wurtzite GaN in P63mc, beryllium interstitial defect neighboring iron substituting for gallium (Be_i–Fe_Ga), charge +1, spin 2, about Cs symmetry, nucleus: Be with 3 N at 1.65 to 1.77 Å, 1 Fe at 2.24 Å and 4 Ga at 2.27 to 2.61 Å, part of the defect, 2.24 Å from the atom with the most spin by DD-PBE0 on HSE06 geometries → isotropic part of the beryllium-9 hyperfine coupling tensor 0.43 MHz, dipolar hyperfine coupling constant T of ⁹Be (A∥ = a_iso + 2T) -0.80 MHz, ⁹Be nuclear quadrupolar coupling constant C_Q 1.76 MHz, net spin within the atom's Voronoi cell -0.004 electrons
clean (0001) face of Al2O3 in the alpha phase, surface Al atom (bonded to 3 O, and to Br of the adsorbate; 0.2 Å above the adsorbate-free surface's top heavy atom) beside intact adsorbed Br2, surface coverage 0.73 nm⁻² by r2SCAN ΔSCF on r2SCAN+rVV10 geometries (remark: its lab check passed, but had no case like this) → ΔBE(Al 2p3/2) vs. the substrate peak 0.17 eV, Al 2p3/2 CLS in the initial-state approximation, relative to the substrate peak 0.01 eV, final-state component of the Al 2p3/2 CLS (referenced to the substrate line) 0.16 eV